Simulation summary

We ran GGA-PBEsol on ordered Mg<sub>0.25</sub>Cd<sub>0.75</sub>O [Cmmm, No. 65] (Immm-type ordering) and found that its energy difference ΔE with respect to the Cmmm ordered configuration is 0.000 meV atom⁻¹.